When the reaction Ir(EtCp)(CO)2* + O* → Ir(CO)2* + cyclo[C(CH2CH3)(O)CHCHCHCH]* on Ir(111) is calculated with rev-vdW-DF2 (remark: the saddle is only one stage's, and another may be higher; a lower path, on which other bonds change too, may exist; a much lower path may exist; DFT didn't follow the whole path), the Ir-C bond length in the transition state (breaking bond) is 2.38 Å, the forming C-O bond distance at the TS is 1.99 Å, the magnitude of the imaginary frequency at the transition state in the rigid-slab approximation is 256 cm-1, the net Bader charge of the adsorbate at the transition state is -0.83 e and the E_ZPE(TS) − E_ZPE(IS) is -0.04 eV.